Simulation summary

## La5Pb3Se (P63/mcm)
r²SCAN results
shear modulus: 31 GPa
Young's modulus: 78 GPa

## KAu3S2 (P-3m1)
an optimally tuned hybrid (PBE-based) results
tuned share of exact exchange at short range: 32.0 %
spread of the Wannier function that it's tuned on: 1.40 Å²

## CsCoF3 (P63/mmc, hexagonal)
r²SCAN+U results
calculated band gap: 3.57 eV

## Pt6Sn2Si (P-62m, hexagonal)
r²SCAN results
shear modulus: 40 GPa
Young's modulus: 112 GPa